DFT results

Hf₂Pt₉Cu (space group P4/mmm, tetragonal) | r²SCAN | bulk elastic modulus 244 GPa
SrNiF6 (space group R-3) | r2SCAN+U | bulk elastic modulus 29 GPa
PtAg3 (space group R-3m) | r²SCAN | bulk elastic modulus 140 GPa
V₆Ga₂N (space group I4/mmm, tetragonal) | r²SCAN | bulk elastic modulus 176 GPa
Lu₃BC₃ (space group Cmcm, orthorhombic) | r²SCAN | bulk elastic modulus 131 GPa
YRu₂Al₂B (space group P4/mmm, tetragonal) | r²SCAN | bulk elastic modulus 155 GPa
Ge2TaNbS4 (space group P-6m2) | r²SCAN | bulk elastic modulus 77 GPa
Sc₂AuSi₂ (space group C2/m, monoclinic) | r²SCAN | bulk elastic modulus 118 GPa
RbLiThTe₃ (space group Cmcm, orthorhombic) | r2SCAN+rVV10 | bulk elastic modulus 24 GPa
CaMg₅Zn₂ (space group Immm, orthorhombic) | r²SCAN | bulk elastic modulus 40 GPa
ZrTi₂NiPd₃As₄ (space group Pm, monoclinic) | r²SCAN | bulk elastic modulus 138 GPa
Ca₃NiAl₃Si₂ (space group P-62m, hexagonal) | r²SCAN | bulk elastic modulus 73 GPa
Ba2BiVO6 (space group Cmc21) | r²SCAN | bulk elastic modulus 43 GPa
SrY8 (space group Fmmm) | r²SCAN | bulk elastic modulus 35 GPa
Ag₂Au₂Ga₃ (space group C2/m, monoclinic) | r²SCAN | bulk elastic modulus 84 GPa
TiRhPtZn (space group I-4m2, tetragonal) | r²SCAN | bulk elastic modulus 212 GPa